Compound & Symmetry & Method & Result & experiment \\
\hline
monoclinic Ba2Mg4Bi3As & Cm, no. 8 & GGA-PBEsol & density 5.657 g/cm³; mean distance to the nearest neighbour 2.948 Å; lattice constant a 18.06 Å; lattice constant b 4.759 Å; lattice constant c 8.233 Å; β of the conventional cell 117.0 ° & - \\
tetragonal PbTiS3 & P4mm, no. 99 & GGA-PBEsol & density 5.094 g/cm³; mean distance to the nearest neighbour 2.392 Å; lattice constant a 4.638 Å; lattice constant c 5.324 Å; mean distance from the S site to its first shell of neighbours 2.357 Å & PbTiS3 (tetragonal): density = 5.6 g/cm³ (experimental density) \\